At the DFT-PBEsol level, CHf2NNb (R3m) shows a phonon-limited resistivity at 300 K of 53.1 μΩ cm.

At the DFT-r2SCAN level, Ag2BaGa3 (P6/mmm) shows a phonon-limited resistivity at 300 K of 24.3 μΩ cm.

At the DFT-PBEsol level, Au6In (P4/mmm) (on the lattice of Au6Ag) shows a phonon-limited resistivity at 300 K of 9.9 μΩ cm.

According to DFT-PBEsol, AgCa2In (Fm-3m) has a phonon-limited resistivity at 300 K of 17.9 μΩ cm.

According to DFT-PBEsol, Sr2Y (R-3m) (on the lattice of Sr2Ca) (remark: doubtful) has a phonon-limited resistivity at 300 K of 182.2 μΩ cm.

According to DFT-PBEsol, Hf4AuN2S (P-6m2) has a phonon-limited resistivity at 300 K of 39.4 μΩ cm.

At the DFT-r2SCAN level, ScPd2Cu (I4/mmm) shows a phonon-limited resistivity at 300 K of 7.4 μΩ cm.

At the DFT-PBEsol level, C4Nb3Zr (I4/mmm) shows a phonon-limited resistivity at 300 K of 22.1 μΩ cm.

According to DFT-r2SCAN, Nb4W3Al (Pmmm) has a phonon-limited resistivity at 300 K of 17.7 μΩ cm.

According to DFT-PBEsol, Ba-I (-3% biaxial strain in the (001) plane) has a phonon-limited resistivity at 300 K of 33.2 μΩ cm. In experiments on unstrained Ba (bcc, Im-3m), the resistivity is 35.9 μΩ cm (293 K).

According to DFT-r2SCAN, CuRu2Sc3 (Cmmm) has a phonon-limited resistivity at 300 K of 9.6 μΩ cm.

According to DFT-PBEsol, BGaNSb (P3m1) (+3.6% biaxial strain in the (0001) plane) has a phonon-limited resistivity at 300 K of 59.4 μΩ cm.